With MACE-MPA-0 (machine-learned potential), we obtain for the (110) face of HfTiO4 (hafnium titanate) [I41md] (t_film = 7.1 Å) a surface energy γ of 0.87 J/m². With PBEsol, we obtain for the (11-20) face of Sn2CGe [R3m] (t_film = 5.8 Å) a surface energy γ of 0.42 J/m². With PBE, we obtain for the (010) surface of CsGeBr2Cl [Cm] (12.0 Å film) a surface energy γ of 0.06 J/m². Calculations on the (100) face of Mg4ZnO5 [C2/m] (t_film = 17.2 Å) with MACE-MPA-0 (machine-learned potential) yield a surface energy γ of 2.52 J/m². Calculations on the (10-10) face of Ti2Ga [P63/mmc] (t_film = 11.6 Å) with PBEsol yield a surface energy γ of 2.34 J/m². Calculations on the (111) surface of Au [Fm-3m] (4.7 Å film) with PET-OMAD-S (machine-learned potential) yield a surface energy γ of 0.94 J/m². When Au (fcc, Fm-3m) is measured, the mean surface energy is 1.4 J/m² (solid surface tension). With r2SCAN, we obtain for the (11-20) face of TiMoN [P3m1] (t_film = 6.0 Å) (remark: doubtful: it includes the strain energy of another functional's geometry) a surface energy γ of 2.74 J/m². With MEAM (force field), we obtain for the (0001) face of hexagonal close-packed lead (t_film = 14.6 Å) a surface energy γ of 0.35 J/m². Experimentally, Pb (Fm-3m) has a mean surface energy of 0.62 J/m² (high temperature, printed temperature unit doubtful). Calculations on the (11-20) face of CdHgSe2 [P3m1] (t_film = 6.5 Å) with PBEsol yield a surface energy γ of 0.25 J/m². Calculations on the (010) face of Mg2ZnO3 [Immm] (t_film = 8.5 Å) with LDA (remark: doubtful: it includes the strain energy of another functional's geometry) yield a surface energy γ of 1.16 J/m². Calculations on the (111) face of cubic strontium fluoride [Fm-3m] (t_film = 10.0 Å) with PET-MAD-S 1.6 (machine-learned potential) yield a surface energy γ of 0.45 J/m². In the lab, it shows a surface energy of 0.42 J/m² (single crystal, (111) face, cleavage). Calculations on the (010) face of Bi3SbSeTe5 [Cm] (t_film = 4.3 Å) with PET-OMAD-S (machine-learned potential) yield a surface energy γ of 0.28 J/m². Calculations on the (100) face of In4AlP5 [Imm2] (t_film = 6.2 Å) with PBE yield a surface energy γ of 0.67 J/m². With vdW-DF-cx, we obtain for the (001) face of Ni3Sn2Sb2 [C2/m] (t_film = 10.2 Å) (remark: doubtful: it includes the strain energy of another functional's geometry) a surface energy γ of 1.09 J/m². With MEAM (force field), we obtain for the (111) face of L12 PdCu3 (t_film = 8.4 Å) a surface energy γ of 1.29 J/m². With r2SCAN, we obtain for the (001) face of HfGeO4 (hafnium germanate) [I41/a] (t_film = 7.9 Å) (remark: doubtful: it includes the strain energy of another functional's geometry) a surface energy γ of 1.23 J/m². With LDA, we obtain for the (110) surface of Ti2MoAl [Fm-3m] (6.7 Å film) a surface energy γ of 2.44 J/m². With RPBE, we obtain for the (100) face of HfSnS4 [P21] (t_film = 18.6 Å) (remark: doubtful: it includes the strain energy of another functional's geometry) a surface energy γ of 0.22 J/m². With r2SCAN, we obtain for the (11-20) face of wurtzite zinc selenide [P63mc] (t_film = 6.0 Å) a surface energy γ of 0.41 J/m². Experiment gives ZnSe (F-43m) a surface energy of 0.6 J/m² ((110) face, fracture energy, fracture experiments). Calculations on the (10-10) face of Ti2CN [R-3m] (t_film = 5.2 Å) with PBEsol yield a surface energy γ of 3.88 J/m². Calculations on the (010) face of SnSiO4 [Cmmm] (t_film = 16.1 Å) with PBE (remark: doubtful: it includes the strain energy of another functional's geometry) yield a surface energy γ of 1.15 J/m². Calculations on the (110) face of La3PTe2 [I4/mmm] (t_film = 12.7 Å) with r2SCAN (remark: doubtful: it includes the strain energy of another functional's geometry) yield a surface energy γ of 0.45 J/m². With r2SCAN, we obtain for the (111) face of fluorite-type purple plague (t_film = 13.9 Å) a surface energy γ of 1.20 J/m². Calculations on the (11-20) face of MgBe2As2 [P-3m1] (t_film = 3.8 Å) with PET-OMAD-S (machine-learned potential) yield a surface energy γ of 0.69 J/m².